DFT results

r2SCAN+rVV10 gives Ca2Ga2Se2S3 [#164] a field gradient Vzz (Ca) of -0.60 ×10²¹ V/m², a field gradient's asymmetry (Ca) of 0.00, a quadrupole coupling size (Ca) of 0.589 MHz, a highest NQR line (Ca) of 0.126 MHz, a field gradient Vzz (Ga) of -7.41 ×10²¹ V/m² and a field gradient's asymmetry (Ga) of 0.00.
r²SCAN predicts that YAu2Ga [#166] has a field gradient Vzz (Y) of -0.25 ×10²¹ V/m², a field gradient's asymmetry (Y) of 0.00, a field gradient Vzz (Ga) of 5.92 ×10²¹ V/m², a field gradient's asymmetry (Ga) of 0.00, a quadrupole coupling size (Ga) of 24.5 MHz and a highest NQR line (Ga) of 12.2 MHz.